At the mBJ level, Sc2SeSn2Te4 (Cm) shows a conduction-band effective mass of 0.84 m0. At the HSE06@PBE level, CdK4P2 (R-3m) shows a calculated energy band gap of 1.4 eV. When PbTiO3 (macedonite, P4mm) is measured, the formation enthalpy is -1198.7 kJ/mol (298.15 K). According to SCAN, cubic PbTiO3 (Pm-3m) (started as Pmmm) (remark: doubtful: it includes the strain energy of another functional's geometry) has a formation energy from the elements of -2.6 eV per atom. At the GGA-PBE level, C8Hf2Ta3V3 (Pm) (biaxial ε∥ = +2%, (100) plane) shows a maximum distance from C to its first-shell neighbors of 2.419 Å and a lattice strain perpendicular to the (100) planes of -0.936 %.